| Compound | Space group | System | Method | Remark | Result |
|---|---|---|---|---|---|
| MnFePtNi5 | Amm2 | uniaxial strain ∥ [100]: +2% | GGA-PBEsol | - | atomic volume 11.5 Å³/atom |
| ε-Au3In | - | - | TPSS | - | density of states within about 0.2 eV of the Fermi energy 0.307 states/eV per atom |
| Ba2Co4Cu2As5 | I4/mmm | - | GGA-PBE | - | net spin moment 0.00 μB/atom |
| SrLu2HfO6 | R-3 | +2% equibiaxial strain in (0001), other strain components zero | HSE06 | - | calculated direct band gap 5.355 eV; strain energy per atom 12.11 meV/atom; average in-plane stress (tensile positive) 6.342 GPa |
| ScNaV2O7 | C2 | - | PBEsol+U | doubtful | m_e* 1.77 m_e |
| BaRhO3 | P63/mmc | - | r²SCAN | - | atomic volume 14.3 Å³/atom |
| LaScAl2O6 | R32 | - | SevenNet-l3i5 (machine-learned potential) | without LO-TO splitting | maximum zone-center phonon frequency (no LO-TO splitting) 729 cm-1 |
| ordered Sn0.5Si0.5As | I-42d | - | GGA-PBEsol | - | density of states within about 0.2 eV of the Fermi energy 0.137 states/eV per atom |
| ordered Sn0.2Ge0.8Se | C2/m | +1% strain along [100], no Poisson relaxation | GGA-PBEsol | - | strain energy per atom 0.641 meV/atom; tension-positive uniaxial stress 1.021 GPa |
| Hg3Zn3SeTe5 | P3m1 | - | LDA | - | atomic volume 30.2 Å³/atom |
| TaAs | Fm-3m | - | r²SCAN | - | D_calc 11.82 g/cm³; nearest-neighbor distance averaged over all atoms 2.619 angstrom; cell length a 5.239 angstrom; mean As-site bond distance (CN = 6) 2.619 angstrom |
| SmMnGe | P4/nmm | - | GGA-PBEsol | - | atomic volume 19.2 Å³/atom |